First-principles data

1. amorphous In-Ga-Zn-O (In:Ga:Zn = 3:2:1), O atom (bonded to 2 In and 1 Ga at 1.90 to 2.16 Å), non-defective cell, melt-quench realization 4: HSE06 on r²SCAN geometries (remark: such values missed their lab check; a learned potential made the glass) ¹⁷O quadrupole coupling constant (C_Q) 4.04 MHz
2. Si₂Ti in Fddd, No. 70, V randomly substituted for Ti, defect-to-lattice-site ratio 2.9:100, corresponding to 9% of the titanium positions: r²SCAN on PBEsol geometries approximate Ti share of the projected DOS at the Fermi level 74 %, approximate Si share of the projected DOS at the Fermi level 17 %, approximate V share of the projected DOS at the Fermi level 9 %
3. hydrogen interstitial (H_i) in a-Al-Sn-Zn-O with Al:Sn:Zn = 1:2:4, averaged over sites: HSE06 (relaxed in HSE06) (remark: a learned potential made the glass; not checked against measurements; a larger cell would probably lower r2SCAN's barrier at some sites) lowest elementary-step barrier for H leaving a metal to become a hydroxyl, charge -1 0.93 eV
4. monoclinic HfO2 in P21/c, La on Hf's site next to Ta on Hf's site, in its lowest form at each charge: DD-r²SCAN (remark: its two charges lie on unlike sites or axes; not checked against measurements) ε(+/0) − Ev 1.04 eV, pressure coefficient of ε(+1/0) − EV 1 meV/GPa, rate of change with pressure of EC − ET for the (+1/0) level 7 meV/GPa
5. HfZrO4 in Pc, Y on Hf's site next to a vacancy of O, polar orthorhombic phase, Hf and Zr in alternate (001) planes, charge 0, spin 1/2, on the O site with 2 Hf and 1 Zr at a mean 2.11 Å, about C1 symmetry, nucleus: Hf with 6 O at 2.02 to 2.22 Å, 3.6 Å from the atom with the most spin: DD-PBE0 on HSE06 geometries (remark: the isotropic part lacks core polarization) isotropic hyperfine coupling constant of ¹⁷⁷Hf 54.2 MHz, dipolar ¹⁷⁷Hf hyperfine coupling constant T (A∥ = a_iso + 2T) 8.00 MHz
6. BP in F4̄3m, No. 216, cleavage along the (100) plane, fracture surfaces ending in P and B layers respectively, originally 1.13 Å apart: r²SCAN energy per unit area to pull the two half-crystals rigidly apart by 0.15 Å 0.243 J/m2, energy per unit area to pull the two half-crystals rigidly apart by 0.3 Å 0.885 J/m2, energy per unit area to pull the two half-crystals rigidly apart by 0.45 Å 1.800 J/m2, energy per unit area to pull the two half-crystals rigidly apart by 0.6 Å 2.867 J/m2, energy per unit area to pull the two half-crystals rigidly apart by 0.8 Å 4.170 J/m2, energy per unit area to pull the two half-crystals rigidly apart by 1.05 Å 5.443 J/m2
7. gas-phase dissociation Mg(SiMe3)2⁻ → Mg(SiMe3) + SiMe3⁻: ωB97M-V//ωB97X-D3(BJ) (remark: not checked against measurements) dissociation energy at 0 K 1.86 eV
8. magnesium impurity at the CSL Σ5 (210)[001] symmetric tilt boundary in fcc aluminum, area per solute atom of 0.89 nm²: RPBE (remark: only its sign in r2SCAN was checked against measurements) Rice-Wang ΔW_sep per solute, no solute migration to a better surface site after cleavage (< 0 embrittling) 0.02 eV
9. 4H-CSi, C monovacancy complexed with vanadium on the Si site, C_h plus Si_h, net spin 0 μB at charge -1, 1 μB at charge -2, metastable at charge -2: DD-r²SCAN (remark: such barriers missed their lab check, and real ones can be far lower) electron capture barrier from Marcus theory (initial charge state -1) 0.11 eV
10. clean α-Al₂O₃(11̄02) surface, surface Al atom (bonded to 5 O, and to Cl of the adsorbate; 0.3 Å below the adsorbate-free surface's top heavy atom) beside intact adsorbed HfCl4, areal coverage of 0.82 per square nanometer: HSE06 ΔSCF on r²SCAN+rVV10 geometries (remark: its lab check passed, but had no case like this; its calibration, in a metal, may not carry over) Al 2p3/2 core ionization energy (relative to the vacuum level of the surface with no adsorbate, calibrated using one experimental peak) 79.53 eV
11. Si replacing W at the coincidence heterointerface of the tetragonal polymorph of WSi₂, (110) face, and the Ti-terminated (111) face of TiN, 0.71 nm² per antisite atom, 4:9 surface unit cells, rotation angle 0.2°, misfit strains of 1.2% and 0.4% taken up by TiN: GGA-PBEsol (remark: the same calculation in r2SCAN missed its lab check; an idealized interface, with no sites tried inside the TiN; the conductor would break within itself first) Rice–Wang cohesion change ΔW_sep per antisite atom on the TiN fracture surface (negative means embrittling, positive means strengthening) -0.60 eV
12. m-O₂Zr, Ru on the Zr site (Ru(Zr)), charge -1, spin 1/2, about C1 symmetry, nucleus: O with 1 Ru at 2.00 Å and 2 Zr at 2.05 to 2.08 Å, 2.0 Å from the atom with the most spin: HSE Fermi contact hyperfine coupling a_iso of ¹⁷O 0.34 MHz, axial component of the ¹⁷O hyperfine tensor, (A∥ − A_iso)/2 -4.87 MHz, CQ(¹⁷O) -3.58 MHz, η 0.61, site spin magnetisation (Voronoi-cell integration) 0.019 electrons, local p-channel spin population (PAW-sphere projection) 0.008 electrons
13. antiparallel bilayer of CdI2-type ZnBr2 on SnS2 sliding from AbC AcB to AbC BaC stacking, site order bottom to top, uppercase = anion, coherently strained layers: r²SCAN+rVV10 (remark: not checked against measurements) activation energy for interlayer sliding from AbC AcB stacking 12.99 meV per unit cell, areal sliding energy barrier out of AbC AcB stacking 1.107 meV/Å², activation energy for interlayer sliding from AbC BaC stacking 12.26 meV per unit cell
14. bare rutile SnO2(110), ordered monolayer of the carboxylic acid C12H24O2 (R-COOH → RCOO* + H*, R = undecyl, H* on a surface anion), 4.66 molecules per nm², 2 per cell: r²SCAN+rVV10 on rev-vdW-DF2 geometries (remark: this kind of calculation missed its lab check; sensitive to the slab's thickness; such changes were mostly too negative; not every molecule is bonded to the surface; protons moved, so the layer isn't quite the equation's product) work function change upon coating (vacuum level shift, no band bending) -2.14 eV
15. gaseous W(C2Me2)(CO)5, name: (2-butyne)pentacarbonyltungsten: binary-encounter-Bethe (BEB) theory on G0W0 levels//ωB97X-D3(BJ) (remark: not checked against measurements) total electron impact ionisation cross-section at 50 eV 29.6 Å², total electron impact ionisation cross-section at 70 eV 31.8 Å², total electron impact ionisation cross-section at 100 eV 31.5 Å², total electron impact ionisation cross-section at 200 eV 25.8 Å², total electron impact ionisation cross-section at 500 eV 15.5 Å², total electron impact ionisation cross-section at 1000 eV 9.52 Å²
16. amorphous InGaZnO4 (cooled at 270 K/ps), O atom (bonded to 1 Ga and 2 Zn; to 2 Ga and 2 Zn without the defect; 3.58 Å from the defect) at interstitial H (charge +1; as a hydroxyl; nearest metals Ga at 2.4 Å, Zn at 2.5 Å, Ga at 3.2 Å, Ga at 3.3 Å and In at 3.4 Å): HSE06 on r²SCAN geometries (remark: such values missed their lab check; a learned potential made the glass) ¹⁷O quadrupole coupling constant (C_Q) -4.71 MHz